First-principles data

| Crystal | Symmetry | System | Method | Remark | Ideal tensile strength (first maximum of the true stress) [GPa] | Engineering strain corresponding to the ideal tensile strength [%] | Relative change in theoretical tensile strength σ_th vs. the pure host [%] |
|---|---|---|---|---|---|---|---|
| Ru | No. 194 | ordered alloy with calcium at a site fraction x = 1/16 on the ruthenium sublattice, neutral Ru15Ca cell of symmetry P-6m2, in tension along [0001], other stresses relaxed | RPBE | not checked against measurements; earlier instabilities weren't tested; the pure host has one before its peak | 25.1 | 15 | -37.1 |